First-principles data

## Ni8Pd4Te5 (#87)
r2SCAN results
net magnetization: 0.0 μB per atom

## nickel(III) oxyhydroxide (NiO(OH)) (#8)
r2SCAN+U results
net magnetization: 0.2 μB per atom